HSE gives Sr_Y in YAl3N4 (space group Cm) (an ordered alloy) a minimum Sr–N interatomic distance in charge state +3 of 2.22 angstrom, a Sr off-site displacement, q = +3 of 0.30 angstrom, a minimum Sr–N interatomic distance in charge state +1 of 2.24 angstrom, a Sr off-site displacement, q = +1 of 0.20 angstrom, a minimum Sr–N interatomic distance in charge state 0 of 2.25 angstrom and a Sr off-site displacement, q = 0 of 0.18 angstrom.